| Formula | Space group | Case | Method | Remark | Result |
|---|---|---|---|---|---|
| In₅Bi₂Te | I4/mcm, tetragonal | (110)-oriented surface | r2SCAN+rVV10 | - | surface energy 0.43 J/m² |
| NbBr₂ | C2/m, monoclinic | - | r2SCAN+rVV10 | - | formation energy -0.98 eV per atom |
| Hf₃ZnN | Cmcm, orthorhombic | - | r2SCAN | - | elongation of the equilibrium shape 1.02; flatness of the equilibrium shape 1.05; share of the equilibrium shape on its main form of face 30.9 %; mean surface energy of the equilibrium shape 2.13 J/m²; formation energy of a 5 nm particle -0.706 eV per atom; sphericity of the equilibrium shape 0.95 |
| Cu₂InAlSe₂S₂ | P1, triclinic | - | r2SCAN | - | formation energy -0.73 eV per atom |
| Sc₇Ge₂Te₂ | Imm2, orthorhombic | - | r2SCAN | - | largest atomic moment 0.41 μB; magnetisation 0.00 T; size of the spin polarisation at Fermi level 0.00 %; lead of parallel spins over the best other order -10 meV per magnetic atom |
| 2H-silver gallium oxide | P6₃/mmc, hexagonal | (202̄1)-oriented surface | r2SCAN+U+rVV10 | may be polar | surface energy 1.30 J/m² |
| Li₃Ca₃In₈ | Immm, orthorhombic | - | r2SCAN+rVV10 | - | bulk modulus 39 GPa |
| Cu₂SnTe₃ | Cc, monoclinic | (010)-oriented surface | r2SCAN+rVV10 | - | surface energy 0.50 J/m² |
| ScGaN₂ | P3m1, trigonal | - | r2SCAN | - | energy of the cheapest swap of two unlike atoms 0.90 eV |
| calcite-type indium borate | - | - | evGW0 from r2SCAN | - | least direct gap by evGW0 6.32 eV |
| Ti3AlB4 | Pmmm | - | r2SCAN+rVV10 | - | magnetic moment 0.00 μB per atom |
| BiCd₂O₂(AsO₄) | Cmc2₁, orthorhombic | spin polarisation off | r2SCAN | - | volume 14.0 Å³ per atom |
| Rb₂NaZn₂H₅C₄O₁₄ | P2₁/c, monoclinic | - | r2SCAN | - | density 3.21 g/cm³; energy above competing phases -7 meV/atom; cohesive energy 4.68 eV/atom |
| Ga₅As₃Te₃ | Pmm2, orthorhombic | - | r2SCAN+rVV10 | - | elongation of the equilibrium shape 1.04; flatness of the equilibrium shape 1.08; share of the equilibrium shape on its main form of face 43 %; mean surface energy of the equilibrium shape 0.62 J/m²; formation energy of a 5 nm particle -0.265 eV per atom; sphericity of the equilibrium shape 0.926 |
| Zr₈O₂N₃ | C2/m, monoclinic | - | HSE06 | - | volume 14.6 Å³ per atom |
| SmAgAs2 | Pnma | - | r2SCAN | - | volume 21.3 Å³ per atom |